Computed values

When subsurface interstitial Cl under the Mo(111) surface (1.9 Cl atoms/nm², most stable site 2.15 to 4.3 Å deep) is calculated with rev-vdW-DF2, the height of the chlorine atom over the uppermost atoms of the pristine surface is -4.45 angstrom, the closest chlorine–molybdenum contact distance is 2.19 angstrom and the q<sub>Bader</sub>(Cl) is -0.91 e.